According to PBEsol, tetragonal Ga$_{8}$P$_{2}$As$_{4}$BiSb [I$\bar{4}$2m, no. 121] has a volume per atom of 23.7 Å3/atom. At the PBEsol level, the (11-20) surface of NaZrS2 [R-3m] (3.6 Å film) shows a work function of 3.45 eV. At the HSE12 level, MgGeAsP [I212121] shows a calculated VBM–CBM gap of 2.20 eV. At the SOGGA level, neutral B$_\text{i}$ in tetragonal LaRhNiSnAs [P4/nmm, no. 129] (calculated in a cell of 30 atoms) shows a N(E) within ~0.4 eV of E$_{F}$ of 0.598 states/eV per atom. Experiment gives UB2 (P6/mmm) a work function of 3.3 eV (thermionic emission). At the HISS level, a (10$\bar{1}$1)-oriented AlB2-type UB$_{2}$ surface (11.0 Å thick film) shows a work function of 3.28 eV. According to r²SCAN+rVV10, a sheet of In2SiS3 [P-1] (3 layers) (remark: doubtful: the k-points may have missed a band edge, or a crossing of bands) has an electron affinity of 2.98 eV. According to r2SCAN, the (11-20) surface of TiNb2N3 [P-6m2] (5.8 Å film) has a work function of 4.04 eV. According to mBEEF, a (010) slab of orthorhombic WCoPt intermetallic [Imm2, no. 44] (9.2 Å thick film) has a calculated VBM–CBM gap of 0.00 eV. According to PBEsol, tetragonal YTi$_{2}$Al$_{4}$ intermetallic [I4/mmm, no. 139] has a formation enthalpy of -0.44 eV/atom. According to PBEsol, a (11$\bar{2}$0)-oriented rhombohedral SnGeSeTe surface [R3m, no. 160] (8.4 Å thick film) has an ionization energy of 4.66 eV. According to PBEsol, tetragonal VCr$_{2}$Co$_{5}$ intermetallic [I4/mmm, no. 139] has a volume per atom of 10.5 Å3/atom. At the r2SCAN level, Zr3Se4 [C2/m] shows a volume per atom of 22.8 Å3/atom. At the optPBE-vdW level, neutral Hf$_\text{Ti}$ (site 1 of 4) in trigonal HfTi$_{9}$Ge$_{6}$ (hafnium titanium germanide) [P312, no. 149] (calculated in a cell of 32 atoms) shows a N(E) within ~0.4 eV of E$_{F}$ of 0.760 states/eV per atom. According to LDA, a (110) slab of tetragonal GaAlBi$_{2}$ intermetallic [I$\bar{4}$2d, no. 122] (6.7 Å thick film) has a work function of 4.41 eV. At the r2SCAN level, a (111)-oriented L12 ScRh$_{3}$ surface (4.5 Å thick film) shows an E$_{surf}$ of 2.04 J/m2. According to r²SCAN+D3(BJ), a neutral tantalum vacancy (VTa) in Ta2ReS5Se [Cm] (36-atom cell) has an average outward breathing displacement of the defect's nearest neighbours of -0.003 angstrom and a max. displacement of host atoms of 0.200 angstrom. At the r2SCAN level, tetragonal FeRh$_{4}$AuGa$_{2}$ intermetallic [P4/mmm, no. 123] shows a N(E) within ~0.4 eV of E$_{F}$ of 0.614 states/eV per atom, a near-E$_{F}$ spin polarization of -12.54 % and a largest on-site spin moment of 3.336 μ_B. According to r²SCAN+rVV10, monoclinic Bi$_{2}$SbGaTe$_{6}$ [Pm, no. 6] has a cell length a of 7.426 angstrom, a b-axis length of 4.242 angstrom, a c of 10.58 angstrom, a ρ$_{calc}$ of 6.998 g/cm3, a mean NN distance of 2.932 angstrom and an interaxial angle β in the conventional cell of 101.8 deg. According to r²SCAN+D3(BJ), In2SSeTe [Cm] (remark: doubtful: it includes the strain energy of another functional's geometry) has a formation enthalpy of -0.54 eV/atom. At the r2SCAN level, hexagonal Ti$_{2}$NiAl$_{3}$ intermetallic [P6$_{3}$/mmc, no. 194] (remark: doubtful) shows an elastic modulus C$_{44}$ of 102.3 GPa, a ν$_{H}$ of 0.196, a longitudinal sound velocity v$_{l}$ (polycrystalline) of 7.816 km s⁻¹, a transverse wave speed c$_{T}$ in a polycrystalline solid of 4.805 km s⁻¹ and a θ$_{D}$ from the mean sound velocity of 642.6 K. At the HSE12s level, a (110) slab of monoclinic Li$_{2}$CaI$_{4}$ (lithium calcium iodide) [C2/m, no. 12] (4.3 Å thick film) shows an electron affinity of 2.39 eV. According to r2SCAN, neutral V$_\text{B}$ (next to 1 As, 2 P and 1 Sb) in monoclinic B$_{4}$PAs$_{2}$Sb [Cm, no. 8] (48-atom cell, μ$_{i}$ = μ$_{i}$(pure element)) has an E$_{form}$ of 2.39 eV. According to AM05, orthorhombic Li2TlAsSe2S2 [Fmm2, No. 42] has a formation energy referenced to the I$\bar{4}$2m phases of Li$_{2}$TlAsS$_{4}$ and Li$_{2}$TlAsSe$_{4}$ of 2.806 meV/atom. At the r²SCAN+SOC level, Ta$_\text{Hf}$ in tetragonal Sc$_{5}$HfCu$_{4}$ intermetallic [P4/mmm, no. 123] (1 out of 4) (remark: doubtful: it includes the strain energy of another functional's geometry) shows an energy of substitution of 0.35 eV.